Simulation summary

[r2SCAN+rVV10 and r2SCAN] Sr4SnS5 in I4, tetragonal: second-order elastic constant C11 = 113 GPa, second-order elastic constant C12 = 28.0 GPa, second-order elastic constant C13 = 17.1 GPa, second-order elastic constant C33 = 119 GPa, second-order elastic constant C44 = 21.1 GPa, second-order elastic constant C66 = 33.8 GPa